Computed values

PET-MAD-S 1.6 (machine-learned potential) predicts that the Ba-Rh-Ag compound Ba4RhAg3 (R-3m) has a formation energy per atom of -0.24 eV/atom.
DFT (PBEsol) gives Au2ScAsSe4 (I-4) a formation energy per atom of -0.31 eV/atom.
DFT (r2SCAN) gives V4Ru4Zn3Cu (I4mm) a formation energy per atom of -0.28 eV/atom.
DFT (r2SCAN) predicts that Sn4GeSi3 (P3m1) has a formation energy per atom of 0.24 eV/atom.
SevenNet-0 (machine-learned potential) gives Cd3S2Te (P6_3mc) a formation energy per atom of -0.56 eV/atom.
DFT (PBEsol) predicts that ordered K0.5Na2.5As (Immm) has a formation energy per atom of -0.34 eV/atom.
DFT (PBEsol) predicts that the Mn-Pd compound MnPd2 (C2/m) has a formation energy per atom of -0.20 eV/atom.
r²SCAN+D3(BJ) gives the hafnium molybdenum platinum sulfide HfMoPtS6 (P3m1) a formation energy per atom of -1.00 eV/atom.
DFT (r2SCAN) gives GaBiSe4 (Cmmm) a formation energy per atom of -0.05 eV/atom.
DFT (PBEsol) predicts that YMgAl4 (F-43m) has a formation energy per atom of -0.25 eV/atom.
hybrid DFT (HSE06) gives the Fe-Co-Pt compound FeCo3Pt (P2_1/m) (remark: doubtful: it includes the strain energy of another functional's geometry) a formation energy per atom of -0.24 eV/atom.
optPBE-vdW predicts that C4HAs5 (P2_1/c) (remark: doubtful: it includes the strain energy of another functional's geometry) has a formation energy per atom of 0.46 eV/atom.
AM05 predicts that the Hf-Fe-In compound Hf2Fe2In (P4/mbm) (remark: doubtful: it includes the strain energy of another functional's geometry) has a formation energy per atom of -0.19 eV/atom.
PET-MAD-S 1.6 (machine-learned potential) predicts that the Ta-Nb compound Ta10Nb3 (P-1) has a formation energy per atom of 0.00 eV/atom.
SevenNet-l3i5 (machine-learned potential) predicts that the Ni-Ag-In-Bi compound Ni2Ag2In5Bi (P3m1) has a formation energy per atom of -0.03 eV/atom.
DFT (PBEsol) gives Ta4Rh4As3P (Pm) a formation energy per atom of -0.62 eV/atom.
AM05 predicts that the Co-Ni-Ga compound CoNi2Ga (P4/mmm) (remark: doubtful: it includes the strain energy of another functional's geometry) has a formation energy per atom of -0.21 eV/atom.
MACE-MPA-0 (machine-learned potential) predicts that NpCuPO (P4/nmm) has a formation energy per atom of -1.61 eV/atom.
rMS-RPBEl predicts that In7N3Sb2As2 (P1) (remark: doubtful: it includes the strain energy of another functional's geometry) has a formation energy per atom of 0.16 eV/atom.
MACE-MPA-0 (machine-learned potential) gives Sc2O2Se (Immm) a formation energy per atom of -3.03 eV/atom.
hybrid DFT (HSE06) predicts that Ti2AlC MAX phase (P63/mmc) has a formation energy per atom of -0.85 eV/atom.
SCAN gives the iron gallium carbide Fe2GaC (P6_3/mmc) (remark: not the ground state; doubtful: it includes the strain energy of another functional's geometry) a formation energy per atom of 0.07 eV/atom.
DFT (LDA) predicts that Ni3Pd3Ga2 (Pmmm) (remark: doubtful: it includes the strain energy of another functional's geometry) has a formation energy per atom of -0.37 eV/atom.
SevenNet-0 (machine-learned potential) gives the indium yttrium telluride InYTe2 (P4/mmm) a formation energy per atom of -0.92 eV/atom.